| Crystal | Symmetry | Functional | ε1 at 633 nm | Imaginary dielectric function ε2(633 nm) |
|---|---|---|---|---|
| Sn₃PtRh₂Y₃ | P6̄2m, #189 | r²SCAN | 7.4 | 18 |
| SrIn2Ga | Amm2 | r²SCAN | -4.8 | 30 |